ordered AlTe0.5Se0.5 (space group P-6m2) / MACE-MPA-0+D3(BJ) (machine-learned potential) / VRH shear modulus G: 15.29 GPa / E_VRH: 38.77 GPa / elastic constant C11: 67.25 GPa / elastic constant C12: 22.07 GPa / elastic constant C13: 14.71 GPa / elastic constant C33: 31.98 GPa
Hf5C4O (space group R-3m) / AM05 / DOS near EF (about ±0.2 eV): 0.270 states/eV per atom
Y3Co (space group Cmcm), at 6 GPa / GGA-PBEsol / DOS near EF (about ±0.2 eV): 1.204 states/eV per atom
Ag2CuAlS4 (space group I-4) / PET-MAD-S 1.6 (machine-learned potential) / lowest optical-branch frequency at the BZ center (negative for an imaginary mode): 45.70 1/cm
Rb2KYF6 (space group Fm-3m) / HSE / volume: 20.7 A^3/atom
BaSrZnLaTe4 (space group P2/m) / GGA-PBEsol / incompressibility: 37 GPa
Ru3Ge (space group Fm-3m) / GAM / DOS near EF (about ±0.2 eV): 1.116 states/eV per atom / avg. Fermi velocity vF: 2.369 10⁵ m/s / spin polarization near EF: 28.48 % / largest local magnetic moment (spin contribution): 1.674 μ_B
Zr2MoGa2 (space group P4/mbm) / GGA-PBEsol / volume: 17.7 A^3/atom
Zn2Al2Te5 (space group P-3m1) / r2SCAN+D3(BJ) / mass density: 5.367 g/cm^3 / mean NN distance: 2.659 Å / lattice parameter a: 4.131 Å / lattice parameter c: 17.23 Å / average of the 6 shortest interatomic distances from the Zn site: 2.843 Å
Tl2MnSiSe4 (space group I-42m) / PBEsol+SOC / net spin moment: 0.00 Bohr magnetons per atom
Sc8AsPBi6 (space group Immm) / r²SCAN / DOS near EF (about ±0.4 eV): 0.213 states/eV per atom
V6NiGe (space group Pm-3) / SevenNet-l3i5 (machine-learned potential) / VRH shear modulus G: 42.94 GPa / E_VRH: 119.4 GPa / elastic constant C11: 225.2 GPa / elastic constant C12: 160.6 GPa / elastic constant C44: 52.00 GPa / Poisson's ratio (Hill): 0.391
Sr4Ir4Ga2PbGe (space group I4mm) / GGA-PBEsol / DOS near EF (about ±0.4 eV): 0.497 states/eV per atom
FeCoPtNi (space group Pmmm) / PET-OMat-S (machine-learned potential) / volume: 12.4 A^3/atom
AgInGa5 (space group P4/mmm) / r²SCAN / E_form: 0.11 eV atom⁻¹
BaZnPb2 (space group I4/mmm) / GGA-PBEsol / DOS near EF (about ±0.2 eV): 0.474 states/eV per atom
CsNaInBi (space group R3m) / LDA / hole effective mass mh* harmonically averaged over directions: 0.338 m_e
MgAg2GeTe4 (space group P1) / HSE / total energy with respect to the I-42m-ordered phase: 0.513 meV per atom
Ba3In2Ge4 (space group C2/m) / GGA-PBEsol / volume: 28.2 A^3/atom
Pd2Li13 (space group P-1) / PET-OMat-S (machine-learned potential) (remark: without LO-TO splitting) / ω_max(Γ): 380 1/cm
Fe3Cu (space group Pm-3m) / PBEsol+SOC / DOS near EF (about ±0.2 eV): 1.020 states/eV per atom / largest local magnetic moment (spin contribution): 1.986 μ_B / magnitude of the largest atomic orbital magnetic moment: 0.044 μ_B
Hf2SiPTe2 (space group P-4m2) / optB88-vdW / DOS near EF (about ±0.2 eV): 0.213 states/eV per atom
K2UF6 (space group P-62m) / BEEF-vdW / largest local magnetic moment (spin contribution): 1.975 μ_B
PtAg15 (space group P-6m2) / r²SCAN / computed energy gap: 0.00 eV
CHBr3 (space group P63), at 8 GPa / HSE06+D3 / lattice parameter a: 5.787 Å / lattice parameter c: 6.086 Å / mass density: 4.756 g/cm^3 / mean NN distance: 1.569 Å
CaInSn4 (space group Immm) / vdW-DF2 / DOS near EF (about ±0.2 eV): 0.461 states/eV per atom
TaNb2Mo13 (space group P4/mmm) / GGA-PBEsol / computed energy gap: 0.00 eV
La2AgAuGa4 (space group Amm2) / SG4 / E_form: -0.64 eV atom⁻¹
Ca2NiAu3Ga4 (space group P-4m2) / WC (remark: doubtful: it includes the strain energy of another functional's geometry) / E_form: -0.52 eV atom⁻¹
SrMn7O12 (space group Im-3) / AM05 / net spin moment: 1.34 Bohr magnetons per atom
Ruddlesden-Popper Ba2SnO4 (space group I4/mmm) / mBEEF / computed smallest direct gap: 3.685 eV
B20 CoSi (space group P213), -1.5% biaxial strain in the (110) plane / B3LYP / computed energy gap: 0.61 eV